DFT results

crystal  space group  case  theory  non-dissociative H₂ adsorption energy with the r2SCAN functional [eV]
BaTi8NbGa26AlO5  I4mm  (001) surface  r2SCAN meta-GGA  -0.13
monoclinic molybdenum dioxide(101̄) slab  -  -  r2SCAN meta-GGA  -0.29
ScZr₄N₄(310) slab  #87  -  r2SCAN meta-GGA  -0.23
Ni₂Cu₂Zn₃(107) slab  #139  -  r2SCAN meta-GGA  -0.36
Cs3InO3  P-1  (10-1) surface  r2SCAN meta-GGA  -0.14
Zr₇N₈(100) slab  #225  -  r2SCAN meta-GGA  -0.14
Mg₂PN₃(100) slab  #36  -  r2SCAN meta-GGA  -0.13
monoclinic HfO2  P21/c  (11-1) surface  r2SCAN meta-GGA  -0.15
BaLa₂V₂O₇(101) slab  #139  -  r2SCAN meta-GGA  -0.20
Pd8Au7In3  Amm2  (119) surface  r2SCAN meta-GGA  -0.30
Ca₃InAs₃(010) slab  #62  -  r2SCAN meta-GGA  -0.12
Mg₂SnGeAs₄(102) slab  #121  -  r2SCAN meta-GGA  -0.10